DFT results

compound & case & theory & remark & result \\
\hline
α-cristobalite SiO2(101) with 4.9 single silanols per nm² & band of the C-H stretch of CH bonded to two C and Hf (4 modes per cell) at the reacting site after the step O-H* + Hf(MeCp)2Me(OMe) → O-Hf(MeCp)Me(OMe)* + MeCpH, 1.6 nm² cell & r2SCAN+rVV10 & not checked against measurements; the product may have lower forms & absolute IR intensity A per cell (E-field perpendicular to the surface) 3.7 km/mol \\
clean Si(001)-2×1 & band of the antisymmetric Sn-H stretch of SnH3 bonded to Ge (one mode per cell) at the reacting site after the step SnH4(g) → SnH3* + H* (at neighbouring atoms of two dimers in one row (bare Ge and bare Ge)), 2.4 nm² cell & r2SCAN+rVV10 & not checked against measurements; the product may have lower forms & absolute IR intensity A per cell (E-field perpendicular to the surface) 13 km/mol \\
bare (0001)-oriented Ru & band of the skeletal bend at Ru bonded to C and 9 Ru (mixed with the skeletal bend at CH2 bonded to C and three Ru; antisymmetric Ru-C stretch of CH2 bonded to C and three Ru; one mode per cell) at the reacting site before the step Et* → CH2=CH2* + H* (earlier: Et is adsorbed alone), simulation cell of 1.0 nm² & r2SCAN+rVV10 & not checked against measurements & absolute IR intensity A per cell (E-field perpendicular to the surface) 0.0 km/mol \\
hydroxyl-covered monoclinic ZrO₂(1̄11) with 4.5 bridged OH groups per nm² & band of the Zr-O stretch of O bonded to Mo and three Zr (mixed with the Mo-O stretch of O bonded to Mo and three Zr; Zr-O stretch of O bonded to Mo and Zr; one mode per cell) at the reacting site after the step O-H* + MoO2Cl2 → O-MoO2Cl* + HCl, simulation cell of 1.3 nm² & PBEsol & not checked against measurements; the product may have lower forms; less sure, as it couples to atoms that were held & absolute IR intensity A per cell (E-field perpendicular to the surface) 1.4 km/mol \\
Ge(111) with each topmost Ge atom capped by a single H & band of the Ge-H stretch of GeH bonded to three Ge (4 modes per cell) at the reacting site after the step Ge-H* + Hf(NMe2)4 → Ge-Hf(NMe2)3* + HNMe2, simulation cell of 1.2 nm² & r2SCAN+rVV10 & not checked against measurements; the product may have lower forms & absolute IR intensity A per cell (E-field perpendicular to the surface) 92 km/mol \\
β-Si3N4(0001) with 6.0 NH2 and 6.0 NH per nm² & band of the Si-N stretch of NH2 bonded to Si (mixed with the motion of the slab's own bonds; 6 modes per cell) at the reacting site after the step N-H* + MoF6 → N-MoF5* + HF, 1.5 nm² cell & PBEsol & not checked against measurements; other bonds also changed, which the equation doesn't show; the product may have lower forms; rough, from few k-points & infrared band strength per cell, summed over the two in-plane axes 820 km/mol \\
amorphous InGaZnO₄ with 6.9 OH/nm² & band of the bend of OH bonded to two Zn (one mode per cell) at the reacting site before the step O-H* + SiH3(NiPr2) → O-SiH3* + HNiPr2, simulation cell of 1.2 nm² & r2SCAN+rVV10 & not checked against measurements; one small patch, and a learned potential made the glass & absolute IR intensity A per cell (E-field perpendicular to the surface) 2.3 km/mol \\
bare (110)-oriented Mo & band of the symmetric Mo-O stretch of O bonded to C and two Mo (mixed with the symmetric Mo-C stretch of C bonded to three Mo, O and W; one mode per cell) at the reacting site after the step W(CO)6 → W(CO)5* + CO*, simulation cell of 1.1 nm² & rev-vdW-DF2 & not checked against measurements; the product may have lower forms & absolute IR intensity A per cell (E-field perpendicular to the surface) 0.0 km/mol \\
hydroxyl-covered monoclinic HfO₂(001) with 7.6 bridged OH groups per nm² & band of the bend of OH bonded to two Hf and Mo (the lower in wavenumber of 2 such; one mode per cell) at the reacting site before the step O-H* + O-MoO2Cl* → (O)2MoO2* + HCl (earlier: MoO2Cl2 binds at O-H and loses Cl as HCl), simulation cell of 1.1 nm² & PBEsol & not checked against measurements; less sure, as it couples to atoms that were held; rough, from few k-points & infrared band strength per cell, summed over the two in-plane axes 410 km/mol \\
2×1 reconstruction of clean Si₀.₅Ge₀.₅(001) & band of the bend of SiH bonded to two Ge and Si (mixed with the twist of SiH2 bonded to C and Si; 3 modes per cell) at the reacting site after the step SiH3CH3(g) → SiH2CH3* + H* (at the two atoms of one dimer (bare Si and bare Si)), simulation cell of 2.5 nm² & PBEsol & not checked against measurements; the product may have lower forms; rough, from few k-points & infrared band strength per cell, summed over the two in-plane axes 730 km/mol \\
bare (111)-oriented Rh & band of the rock of CH3 bonded to N (the 3rd highest in wavenumber of 3 such; one mode per cell) at the reacting site before the step NMe2* + H* → HNMe2 (earlier: HNMe2 dissociates at a bond to H), simulation cell of 1.0 nm² & PBEsol & not checked against measurements & absolute IR intensity A per cell (E-field perpendicular to the surface) 0.0 km/mol \\
clean GaN(101̄0) & band of the antisymmetric N-C stretch of CH3 bonded to N (mixed with the rock of CH3 bonded to N; the lower in wavenumber of 2 such; 3 modes per cell) at the reacting site after the step Hf(NMe2)4 → Hf(NMe2)3* + NMe2*, simulation cell of 1.0 nm² & PBEsol & not checked against measurements; the product may have lower forms & absolute IR intensity A per cell (E-field perpendicular to the surface) 0.1 km/mol \\